Computed values

When Al$_{5}$N$_{4}$Sb (I-4m2, tetragonal) is calculated with r²SCAN, the density is 3.840 g/cm³, the mean distance to the nearest neighbour is 2.013 Å, the lattice constant a is 3.100 Å, the lattice constant c is 28.14 Å and the mean distance from the Sb site to its 4 nearest neighbours is 3.096 Å.

In experiments on unstrained AlP (F-43m), the smallest direct gap is 3.55 eV (300 K). We ran r²SCAN on AlP (aluminum monophosphide) (P4$_{2}$/mnm, tetragonal) (+1.5% biaxial strain parallel to (100)) and found that its calculated smallest direct gap is 1.969 eV.

We ran PET-MAD-S 1.6 (machine-learned potential) on LaSc2RhZn2 (I4mm) and found that its volume is 20.2 Å³ per atom.

When HfIn$_{3}$N$_{4}$ (Pm-3m, cubic) (-0.8% biaxial strain parallel to (110)) is calculated with SCAN+rVV10, the density of states within about 0.2 eV of the Fermi level is 0.259 states/eV per atom, the energy relative to the unstrained cell is 1.696 meV/atom and the mean in-plane stress, positive in tension is -2.098 GPa.

When Sr$_{3}$La$_{2}$O$_{6}$ (I4/mmm, tetragonal) is calculated with PBEsol, the volume is 18.9 Å³ per atom.

We ran SevenNet-l3i5 (machine-learned potential) on La$_{3}$Zn$_{2}$Si (P4/mmm, tetragonal) and found that its lowest optical phonon at the zone centre (negative if imaginary) is 54.28 cm⁻¹.

When Hf$_{3}$Rh$_{2}$Pt (P4/mmm, tetragonal) is calculated with PBEsol, the bulk modulus is 192 GPa.

When WC-type ruthenium monoboride ((10-10) in-plane biaxial strain of +2%, no out-of-plane cell relaxation) is calculated with PET-OMAD-S (machine-learned potential), the lowest optical phonon at the zone centre (negative if imaginary) is 508.6 cm⁻¹.